First-principles data

Task: estimate the r2SCAN+D3(BJ) result for orthorhombic InGaAs2 (space group #65) (remark: doubtful: it includes the strain energy of another functional's geometry).
Answer: mixing enthalpy with respect to P42/mnm InAs and P42/mnm GaAs 13.70 meV atom⁻¹

Task: estimate the hybrid DFT (HSE06) result for orthorhombic In3GaAs4 (space group #38).
Answer: mixing enthalpy with respect to P42/mnm InAs and P42/mnm GaAs 16.97 meV atom⁻¹